surface reaction MoBr4* + SiH3* ⟶ MoBr3* + SiH3Br* on the Si-terminated tetragonal MoSi2(112) slab
functional: RPBE//rev-vdW-DF2
remark: only an estimate, as no saddle converged
reaction barrier referenced to the separately adsorbed reactants: 0.52 eV

an isolated pair of neutral Sc and La atoms, lowest electronic state found, spin-unrestricted
functional: scalar-relativistic r2SCAN
net number of unpaired spins at a separation of 2.4 Å: 4

single tantalum adatom on an unsupported perfect monolayer of h-BN
functional: rev-vdW-DF2 on r2SCAN+rVV10 geometries
remark: not checked against measurements; assumes that the spin changes freely
energy barrier for passing through the monolayer from the landing site: 3.43 eV

phosphosilicate glass (P/Si molar ratio 0.125, simulated as Si32P4O74), reaction P-O + HCl → P-Cl + H-O of one molecule with one P-O bond, one bond selected for low ETS, r = 1.6 Å, CN(attacked P) = 4 O, CN(leaving O) = 2 P, θ(P–O–P) = 133°
functional: r2SCAN+rVV10
remark: not checked against measurements; the glass is a bond-switching model
E(pre-reaction complex) − E(empty glass) − E(free molecule): -0.34 eV

silicon, C–Ga complex (C_{i}–Ga_{Si}), charge 0, spin 1/2, about C2v symmetry, nucleus: Si with 4 Si at 2.33 to 2.36 Å, 3.23 Å from the atom with the most spin, mean of 4 alike
functional: PBEsol on HSE06 geometries
remark: the isotropic part lacks core polarization
²⁹Si Fermi contact term: -29.8 MHz
anisotropic ²⁹Si hyperfine constant b (A∥ = a + 2b): -4.10 MHz

Mo(CH2CHCH2)Cp(CO)2 adsorbed on Mo(110) precovered with 11.4 H per nm², 1.75 nm² cell
functional: RPBE//rev-vdW-DF2
remark: the same calculation in rev-vdW-DF2 missed its lab check on clean surfaces; an adsorbed state may be short-lived
energy of adsorption (negative = exothermic): -0.31 eV

adsorbed CHCC on Sc–Si-terminated ScSi(010) (lattice constants ordered c < a < b)
functional: rev-vdW-DF2
remark: the program warned about an electronic state
shortest C–Si bond length between adsorbate and surface: 1.96 Å
shortest C–Sc bond length between adsorbate and surface: 2.37 Å
maximum C-C bond length within the adsorbate: 1.34 Å
internal C-H bond length of the adsorbate: 1.09 Å

gaseous BiF2, name: bismuth difluoride
functional: B2GP-PLYP-D3(BJ)//ωB97X-D3(BJ)
remark: not checked against measurements; a ground state's spin is unsure
adiabatic EA: 1.76 eV
VDE (anion): 2.82 eV

a-Al2O3 (7.2 OH/nm²), reaction C4H12NSi* + H2O → C4H13NOSi + H* at a full inhibitor layer of bis(dimethylamino)dimethylsilane (bound by SiMe2(NMe2)2 + H* → SiC4H12N* + C2H7N; 1.8 per nm²), slab cell with a surface area of 1.11 nm²
functional: r2SCAN+rVV10
remark: this method missed its lab check on layers' densities and losses; a higher saddle may lie on the way; one patch of a glass that a learned potential made; the slab has a lower form
activation barrier from the adsorbed state: 1.95 eV
transition-state energy referenced to the reactants at infinite separation: 1.07 eV

a-InGaZnO4 (cooling rate 270 K/ps), Zn atom (neighbours O at 1.89, 1.90, 1.95 and 2.27 Å; nearest metal Zn at 2.97 Å; 2.9 Å from the defect) at interstitial H (charge +1; as a hydroxyl; nearest metals Ga at 2.4 Å, Zn at 2.5 Å, Zn at 2.6 Å, In at 2.9 Å and Zn at 2.9 Å)
functional: LAK on r2SCAN geometries
remark: such values missed their lab check; a learned potential made the glass; includes a lasting rearrangement of the glass
C_Q (e²qQ/h) of ⁶⁷Zn: 41.2 MHz
ηQ: 0.39

gas-phase abstraction from BBr3 by CH3 to form BBr2 and CH3Br
functional: r2SCAN-D4//ωB97X-D3(BJ)
remark: the same calculation in ωB97M-V missed its lab check on activation energies; the saddle lies below the separated products
enthalpy of activation at 298 K (doublet pathway, from separated reactants): 95.3 kJ mol⁻¹

a-MoO3 with 4.1 OH/nm² (Mo native oxide model), reaction Ru(tmm)(CO)3 → Ru(tmm)(CO)2* + CO (Ru(tmm)(CO)3 = tricarbonyl(trimethylenemethane)ruthenium) at a full inhibitor layer of (dimethylamino)trimethylsilane (bound by SiMe3(NMe2) + H* → SiC3H9* + C2H7N; 2.7 per nm²), less one molecule per cell,, at a gas pressure of 10 Pa, in a 1.46 nm² simulation cell
functional: transition-state theory on optB88-vdW//r2SCAN+rVV10
remark: not checked against measurements; a structure isn't fully relaxed; from a constrained structure, not a true saddle; one patch of a glass that a learned potential made; with estimated vibrations
log10 of the first-order rate constant for reaction of the adsorbed species, in s⁻¹, at 250 °C: -4.3